{"formula": "trigonal zirconium rhodium antimonide (Zr6RhSb2)", "sg": "P31m", "case": "neutral V_Zr center (13-fold site), periodic cell with 27 atoms", "xc": "r2SCAN", "average DOS within approximately ±0.4 eV of the Fermi level [states/eV per atom]": 0.874}
{"formula": "tetragonal Sc4AsSe3", "sg": "I4/mmm", "case": "Si_As center, substituted fraction x = 1/4", "xc": "TM", "average DOS within approximately ±0.4 eV of the Fermi level [states/eV per atom]": 0.474}
{"formula": "monoclinic Y2Ag2Mg3 intermetallic", "sg": "C2/m", "xc": "SG4", "average DOS within approximately ±0.4 eV of the Fermi level [states/eV per atom]": 0.662}
{"formula": "Ca4Ni", "sg": "R-3m", "case": "Co substituting for Ni, 1 in 7", "xc": "r2SCAN", "average DOS within approximately ±0.4 eV of the Fermi level [states/eV per atom]": 0.704}